Calculated properties

formula; symmetry; system; theory; remark; γ_surf [J/m²]
KSnAs; P63mc; (0001) surface; r2SCAN+rVV10; may be polar; 0.51